Simulation summary

Compound, Symmetry, System, Functional, Remark, Calculated VBM–CBM gap [eV]
trigonal lanthanum yttrium lutetium oxide (La3YLu2O9), "P3m1, no. 156", +1% uniaxial strain along [0001], PBE0, -, 6.09
KFeSe2, C2/c, -, r2SCAN, -, 1.05
tetragonal intermetallic SrAuSn3, "I4mm, no. 107", -, HSEsol, -, 0.00
monoclinic C4H10Se, "P2_1, no. 4", at 4 GPa, DD-r²SCANH, -, 5.72
MgIrF6, R-3, -, HSE06, -, 2.07
Au2SnSb2, R-3m, +1.5% biaxial strain in the (0001) plane, LDA, -, 0.00
Li2CdSiS2Se2, Cc, +1.5% biaxial strain in the (001) plane, HSE06, -, 2.90
monoclinic C6H4N2O, "P2_1/c, no. 14", at 1 GPa, B1WC, -, 3.54
PdCo3Ni3, R3m, -, r2SCAN, -, 0.00
hexagonal intermetallic MgBi, "P6_3/mmc, no. 194", -, PBEsol, -, 0.00
SeOH2, Pca21, at 6 GPa, HSE06+D3, -, 3.02
monoclinic HfTaNbWC4, "Cm, no. 8", -, SCAN+rVV10, -, 0.00
monoclinic C6Cl4S6Ru2, "C2/m, no. 12", at 2 GPa, HSE06, -, 2.76
orthorhombic C2N2S2Se, "Pnma, no. 62", at 1 GPa, optB88-vdW, -, 1.97
pyrite PtN2, -, -, HSE06, -, 2.67
trigonal ScAl6BAs8, "P3m1, no. 156", -, HSE06, -, 0.81
cubic copper tin molybdenum sulfide (Cu6SnMoS8), "F-43m, no. 216", at 2 GPa, AM05, -, 0.82
orthorhombic Cs3RbOBr2, "Immm, no. 71", -, TASK, -, 3.16
rhombohedral magnesium scandium bismuth oxide (Mg2ScBiO6), "R3, no. 146", -, HSEsol, -, 3.81
monoclinic intermetallic Cr7Ga3, "C2/m, no. 12", "+4.5% uniaxial strain along [010], other dimensions held", PBEsol, doubtful, 0.00
monoclinic NiGe2F6, "C2/m, no. 12", -, revPBE0, -, 5.63
orthorhombic ordered InP0.2As0.8, "Imm2, no. 44", +0.75% biaxial strain in the (100) plane, PBEsol0, "doubtful: the k-mesh, or the interpolation on it, may be too coarse", 0.91
tetragonal intermetallic AgCu, "P4/mmm, no. 123", +2% uniaxial strain along [100], LAK, -, 0.00
tetragonal ordered K0.5Na0.5TlCl4, "I-4, no. 82", -1% uniaxial strain along [100], DD-r²SCANH, -, 4.85